Simulation summary

## In8Te2Se3S3 (space group Cm), sheet, 1 layer
rVV10 results
E_form: -0.39 eV per atom

## orthorhombic TaPtSe5 (space group Cmcm, no. 63), 2D sheet, 1 layer
rev-vdW-DF2 results
E_form: -0.45 eV per atom

## CsRbNa2Cd2O4 (space group C2)
PBEsol+D3(BJ) results
remark: doubtful: it includes the strain energy of another functional's geometry
E_form: -1.25 eV per atom

## orthorhombic K2PdSe2 (space group Cmc21, no. 36)
PBEsol results
E_form: -0.88 eV per atom

## tetragonal YRhBi2 (space group P4/nmm, no. 129)
r2SCAN results
E_form: -0.62 eV per atom

## monoclinic Sc6GeSe2S3 (space group C2/m, no. 12)
PET-OMat-S (machine-learned potential) results
E_form: -1.63 eV per atom

## cubic LiAl3Cu12 (space group Im-3m, no. 229)
AM05 results
remark: doubtful: it includes the strain energy of another functional's geometry
E_form: -0.14 eV per atom

## monoclinic TaSe3 (space group P21/m, no. 11)
OFR2 results
remark: doubtful: it includes the strain energy of another functional's geometry
E_form: -0.73 eV per atom

## monoclinic MgSn4ZnO6 (space group Cm, no. 8)
MS0 results
remark: doubtful: it includes the strain energy of another functional's geometry
E_form: -1.46 eV per atom

## hexagonal PdTe
HSE06 results
remark: doubtful: it includes the strain energy of another functional's geometry
E_form: -0.47 eV per atom
experimental value: formation enthalpy = -9 kcal/mol (298 K)

## orthorhombic Sn2CdTeS2 (space group Cmcm, no. 63)
PBEsol results
E_form: -0.35 eV per atom

## monoclinic Rb2SrZn2S4 (space group C2/m, no. 12)
revTPSS results
remark: doubtful: it includes the strain energy of another functional's geometry
E_form: -1.27 eV per atom

## Li4Bi4Se3S (space group Cm)
r2SCAN results
E_form: -0.79 eV per atom

## orthorhombic Rh2Sn (space group Pnma, no. 62)
optB86b-vdW results
remark: doubtful: it includes the strain energy of another functional's geometry
E_form: -0.38 eV per atom

## Sn3Ge2Si (space group Cm)
PBEsol results
E_form: 0.05 eV per atom

## Mg2Cd3O5 (space group Imm2)
PBEsol results
E_form: -1.65 eV per atom